## perovskite-phase SrTiO3 with Sn occupying 1 of the Ti sites in 8 formula units, stress-free, space group R3
DFT (PBEsol) results
remark: not checked against measurements
lowest zone-center optical phonon frequency of the 40-atom cell without LO-TO splitting: 52 1/cm
Gamma-point frequency of the top optical branch (40-atom cell, nonanalytic term omitted): 809 1/cm

## amorphous In-Ga-Zn oxide (In:Ga:Zn = 2:1:1), Zn atom (bonded to 4 O; 3.19 Å from the defect) at an O vacancy (charge +2; the missing O was bonded to 1 In and 2 Ga; nearest metals In at 2.1 Å, Ga at 2.6 Å, Ga at 2.7 Å, Zn at 3.2 Å and In at 3.3 Å)
DFT (r2SCAN) results
remark: not checked against measurements; a learned potential made the glass; without the cell's charged background, about 0.2 eV higher per unit of positive charge; with the core hole its sign may differ
initial-state Zn 1s core-level binding energy shift relative to the Zn average in the defect-free film: 0.23 eV
initial-state Zn 1s core-level binding energy shift relative to the same atom in the defect-free structure: 0.04 eV